DFT results

When BeRbBr₃ (Cmc2₁) is calculated with GGA-PBEsol, the ΔEf is -1.5 eV per atom. We ran SCAN on AgY₂Cd (Fm3̄m) (remark: doubtful: it includes the strain energy of another functional's geometry) and found that its ΔEf is -0.5 eV per atom. When Sc2RuNi (Fm-3m) is calculated with GGA-PBEsol, the ΔEf is -0.6 eV per atom. When Ga₄In₂N₄SbAs (C2) is calculated with HSE, the ΔEf is -0.1 eV per atom. We ran OFR2 on Sc2Ru3Sn (Cmmm) and found that its ΔEf is -0.5 eV per atom. We ran r²SCAN on Th3P4-type Ti3N4 (I-43d) and found that its ΔEf is -1.5 eV per atom. When AlNaSe₂ (C2) is calculated with rSCAN (remark: doubtful: it includes the strain energy of another functional's geometry), the ΔEf is -1.2 eV per atom. When Rb₂Te₅ (C2/m) is calculated with GGA-PBEsol, the ΔEf is -0.5 eV per atom. When SnSrP (P4/nmm) is calculated with TM, the ΔEf is -0.8 eV per atom. We ran GGA-PBEsol on B2 AlMo and found that its ΔEf is 0.1 eV per atom. We ran r²SCAN on Ag₄ScY (Cmmm) and found that its ΔEf is -0.3 eV per atom. We ran r²SCAN on HgKF (P4/nmm) and found that its ΔEf is -1.9 eV per atom. When ordered Ba₀.₅Ca₀.₅MgIn (P3̄m1) is calculated with r²SCAN, the ΔEf is -0.4 eV per atom. When Cd₃PbSe₂S₂ (C2) is calculated with r²SCAN, the ΔEf is -0.7 eV per atom. When ordered MoTe₀.₂₅S₀.₂₅Se₁.₅ (Cm) is calculated with BEEF-vdW, the ΔEf is -0.6 eV per atom. We ran GGA-PBEsol on Sr₃Na₃AsSb₂ (P6̄2m) and found that its ΔEf is -0.8 eV per atom.